Calculated properties

When Ba2BiCuO6 [I4/mmm] is calculated with DFT (r2SCAN), the mean atomic volume is 14 Å³/atom.
When Ca5Mg3 [P4/mmm, no. 123] is calculated with DFT (r2SCAN), the mean atomic volume is 34 Å³/atom.
We ran DFT (r2SCAN) on CdAm6Si2S14 [P3, no. 143] and found that its mean atomic volume is 22 Å³/atom.
We ran r2SCAN+U on LiCrBO3 [P-1] and found that its mean atomic volume is 10 Å³/atom.
We ran DFT (r2SCAN) on Ni6GaAl [P4/mmm] and found that its mean atomic volume is 11 Å³/atom.
When Tl2FeBr2F2 [C2/m, no. 12] is calculated with r2SCAN+U+rVV10, the mean atomic volume is 23 Å³/atom.
When PtSnS3 [Pnma, no. 62] is calculated with r2SCAN+rVV10, the mean atomic volume is 21 Å³/atom.
When BaSrRhO3 [C2/m, no. 12] is calculated with DFT (r2SCAN), the mean atomic volume is 16 Å³/atom.